Simulation summary

Calculations on a neutral missing N atom (v_N) (site 1 of 4) in alpha-silicon nitride (28-atom supercell, N-rich conditions) with PBE+D3(BJ) (remark: doubtful: it includes the strain energy of another functional's geometry) yield a defect formation enthalpy ΔHf of 5.7 eV.